Calculated properties

crystal	system	theory	result
gaseous [(InF3)2]⁺	doublet, rearranged, cation of: indium trifluoride dimer	ωB97X-D3(BJ)	least positive Hirshfeld partial charge among the indium atoms 1.00 e; highest net charge on an individual indium atom from Hirshfeld population analysis 1.08 e; least positive Hirshfeld partial charge among the fluorine atoms -0.24 e; highest net charge on an individual fluorine atom from Hirshfeld population analysis -0.07 e; minimum Hirshfeld spin population on any In atom -0.01; most positive spin population of an individual indium atom from Hirshfeld analysis 0.00
gaseous [(InBr3)2]⁻	doublet, anion of: indium tribromide dimer	ωB97X-D3(BJ)	least positive Hirshfeld partial charge among the indium atoms 0.27 e; highest net charge on an individual indium atom from Hirshfeld population analysis 0.41 e; least positive Hirshfeld partial charge among the bromine atoms -0.36 e; highest net charge on an individual bromine atom from Hirshfeld population analysis -0.17 e; minimum Hirshfeld spin population on any In atom 0.01; most positive spin population of an individual indium atom from Hirshfeld analysis 0.57